Simulation summary

At the HSE06 at r2SCAN's lattice level, Mg on In's site next to P on In's site in zinc-blende InP in F-43m (charge +1, Cs symmetry) (remark: further local modes may be missing) shows an interatomic distance d_P–P from the defect P, averaged over 4 adjacent P atoms (single-k-point calculation, 64-site supercell) of 2.258 angstrom and a mean bond length d_Mg–P from the defect Mg to its 3 nearest P atoms (64-atom host supercell, 1×1×1 k-mesh) of 2.518 angstrom.